Simulation summary

| crystal | space group | case | method | formation energy [eV] |
|---|---|---|---|---|
| Rb2BrI | P4/mmm | neutral H interstitial, 32-atom cell, from the pure elements | PET-OMat-S (machine-learned potential) | 2.06 |
| ordered Mg₀.₁₂₅Zn₀.₈₇₅O | Pm | V_O⁰ (site 3 of 8), 32-atom cell, from the pure elements | DFT (PBE) | 3.77 |